{"compound": "Ni2InGa2", "space_group": "P-3m1", "system": "(0001) face, film thickness 9.7 Å", "method": "WC", "D(E) averaged from about 0.2 eV below to about 0.2 eV above EF [states/eV per atom]": 0.385}
{"compound": "Y5GeTe4", "system": "film, in (001) orientation,, slab thickness of about 9 Å", "method": "DFT-r2SCAN", "D(E) averaged from about 0.2 eV below to about 0.2 eV above EF [states/eV per atom]": 0.434}
{"compound": "Ni2Cu4Al", "space_group": "R3m", "system": "(11-20) face, film thickness 6.4 Å", "method": "DFT-PBEsol", "remark": "doubtful", "D(E) averaged from about 0.2 eV below to about 0.2 eV above EF [states/eV per atom]": 0.768, "highest spin moment of any atom [Bohr magnetons]": 0.436}
{"compound": "Co2Ni3", "space_group": "R-3m", "system": "(0001) surface, 10.0 Å film", "method": "r²SCAN+rVV10", "D(E) averaged from about 0.2 eV below to about 0.2 eV above EF [states/eV per atom]": 0.943, "near-EF spin polarization [%]": -69.38, "highest spin moment of any atom [Bohr magnetons]": 1.951}
{"compound": "Y3ScAg2", "space_group": "P4/mmm", "method": "r²SCAN+D3(BJ)-ATM", "D(E) averaged from about 0.2 eV below to about 0.2 eV above EF [states/eV per atom]": 0.952}
{"compound": "ErNiC2", "space_group": "Amm2", "method": "DFT-HSE06", "D(E) averaged from about 0.2 eV below to about 0.2 eV above EF [states/eV per atom]": 0.170, "near-EF spin polarization [%]": 2.80, "highest spin moment of any atom [Bohr magnetons]": 3.003}
{"compound": "AgCu", "space_group": "P4/nmm", "system": "(101) surface, 8.3 Å film", "method": "HISS", "D(E) averaged from about 0.2 eV below to about 0.2 eV above EF [states/eV per atom]": 0.229}
{"compound": "V3Au2", "space_group": "I4/mmm", "system": "(1 1 0) face, film thickness 8.6 Å", "method": "DFT-r2SCAN", "D(E) averaged from about 0.2 eV below to about 0.2 eV above EF [states/eV per atom]": 0.756}